Simulation summary

r2SCAN+rVV10 predicts that monoclinic Np₂Rb₃Te₆Tl (space group C2/m, no. 12) has a calculated VBM–CBM gap of 0.00 eV. HSE06 predicts that monoclinic Al₂GaInS₆ (space group C2/c, no. 15) has a calculated VBM–CBM gap of 2.44 eV. HSE06 gives trigonal F₉K₃Li₂Rh (space group P3̄m1, no. 164) a calculated VBM–CBM gap of 2.22 eV. HSE06 gives trigonal BaO₆RhTe (space group P312, no. 149) a calculated VBM–CBM gap of 2.10 eV. r2SCAN+rVV10 predicts that monoclinic Br₆SrU (space group C2/c, no. 15) has a calculated VBM–CBM gap of 0.93 eV. r²SCAN gives orthorhombic Cu₁₄GaZn (space group Amm2, no. 38) a calculated VBM–CBM gap of 0.00 eV. HSE06 gives tetragonal CaCu₂O₄Sr (space group I4/mmm, no. 139) a calculated VBM–CBM gap of 2.27 eV. r²SCAN gives tetragonal Rh₃Ti₄Zn (space group P4/mmm, no. 123) a calculated VBM–CBM gap of 0.00 eV. HSE06 predicts that monoclinic C₁₃H₁₃NO₂ (space group P2₁, no. 4) has a calculated VBM–CBM gap of 3.71 eV. HSE06 predicts that rhombohedral AgO₆Pb₂Pu (space group R3, no. 146) has a calculated VBM–CBM gap of 2.32 eV. Measurements on Ag2CO3 (P21/m) find a band gap of 2.5 eV (monoclinic). HSE06 gives monoclinic Ag₂CO₃ a calculated VBM–CBM gap of 1.88 eV. HSE06 gives orthorhombic InNi₂P (space group Pmmn, no. 59) a calculated VBM–CBM gap of 0.00 eV. r²SCAN predicts that orthorhombic Mo₃W₁₃ (space group Amm2, no. 38) has a calculated VBM–CBM gap of 0.00 eV. r2SCAN+rVV10 predicts that rhombohedral BrHIPa (space group R3m, no. 160) has a calculated VBM–CBM gap of 0.00 eV. HSE06 predicts that Ba2In4Sn3Ge (space group P-4m2) has a calculated VBM–CBM gap of 0.00 eV. HSE06 gives alpha-Cl₂Mo a calculated VBM–CBM gap of 3.58 eV. HSE06 predicts that tetragonal F₇Rb₃Zn (space group P4/mbm, no. 127) has a calculated VBM–CBM gap of 0.32 eV. r2SCAN+rVV10 predicts that rhombohedral Ba₈I₄PSb₃ (space group R3̄m, no. 166) has a calculated VBM–CBM gap of 1.13 eV. r²SCAN predicts that monoclinic Ga₃N₃Y₂Zr₄ (space group C2/c, no. 15) has a calculated VBM–CBM gap of 0.00 eV. HSE06 predicts that orthorhombic Nb₂Ni₃S₈ (space group Pbam, no. 55) has a calculated VBM–CBM gap of 0.84 eV. HSE06 gives monoclinic Ba₂LiNpS₆ (space group C2/m, no. 12) a calculated VBM–CBM gap of 0.00 eV. HSE06 predicts that monoclinic C₁₂H₈MnN₄S₂ (space group C2/c, no. 15) has a calculated VBM–CBM gap of 3.06 eV. HSE06 predicts that triclinic BaBi₄O₁₂Sr₃ (space group P1, no. 1) has a calculated VBM–CBM gap of 1.09 eV. HSE06 predicts that LiBiMnF6 (space group P-31c) has a calculated VBM–CBM gap of 4.87 eV.